a-HfO2 (6.7 OH/nm²), surface Hf atom (bonded to 6 O, and to F of the adsorbate; 3.1 Å below the adsorbate-free surface's top heavy atom) beside intact adsorbed XeF2, coverage 0.84 × 10¹⁴ cm⁻² / HSE06 ΔSCF on r2SCAN+rVV10 geometries (remark: its lab check passed, but had no case like this; one small patch, and a learned potential made the glass; at best metastable, as a reacted form is lower; less sure for a transition metal in a compound) / ΔBE(Hf 4f7/2) vs. the substrate peak: 0.45 eV